According to DFT (r2SCAN), the (10$\bar{1}$0) facet of manganese monogermanide (No. 194) has a work function of 4.72 eV. At the DFT (r2SCAN) level, the (131) facet of Pd$_{5}$Au$_{4}$In (No. 65) shows a work function of 4.90 eV. At the DFT (r2SCAN) level, the (001) facet of CoOs$_{2}$Au$_{3}$Al$_{4}$ (No. 129) (treated as non-magnetic) shows a work function of 4.41 eV. At the DFT (r2SCAN) level, the (100) facet of Ag$_{13}$Zn$_{2}$ (No. 2) shows a work function of 4.09 eV. At the DFT (r2SCAN) level, the (110) facet of Rh$_{5}$Bi$_{8}$ (No. 2) shows a work function of 4.10 eV. According to DFT (r2SCAN), the (132) facet of Zr$_{3}$Nb$_{2}$MnGe$_{3}$ (No. 71) has a work function of 4.23 eV. At the DFT (r2SCAN) level, the (110) facet of Na$_{14}$Li (No. 136) shows a work function of 2.77 eV. According to DFT-PBEsol, the (100) surface of La3Al (I4/mmm) has a work function of 3.02 eV. According to DFT (r2SCAN), the (010) facet of Sc$_{3}$SeS$_{2}$ (No. 71) has a work function of 2.85 eV. According to r²SCAN+rVV10, the (103) facet of Ce$_{2}$BiO$_{6}$ (No. 139) has a work function of 5.94 eV. According to DFT (r2SCAN), the (105) surface of ThCr2Si2-type SrCo2Si2 (I4/mmm) (no spin) has a work function of 2.93 eV. At the DFT (r2SCAN) level, the (212) facet of TaWPt$_{2}$ (No. 123) shows a work function of 4.56 eV. According to DFT (r2SCAN), the (001) facet of ErScNi (No. 62) (treated as non-magnetic) has a work function of 2.71 eV. According to DFT (r2SCAN), the (10$\bar{1}$3) facet of Zr$_{3}$W$_{2}$C$_{4}$ (No. 164) has a work function of 3.74 eV. According to DFT (r2SCAN), the (105) facet of LiTa$_{3}$Os$_{4}$ (No. 139) has a work function of 3.99 eV. At the DFT (r2SCAN) level, the (11$\bar{2}$2) facet of Ti$_{5}$Si$_{3}$C (No. 193) shows a work function of 3.80 eV.